We ran PBEsol on the (111) surface of FeIr3 (Pm-3m) (6.5 Å film) (remark: doubtful) and found that its E_surf is 2.77 J m⁻². When AgTePS (Cc) is calculated with PET-OMAD-S (machine-learned potential), the Hill-averaged shear modulus G_H is 11.53 GPa and the aggregate Young's modulus Y (VRH) is 29.73 GPa.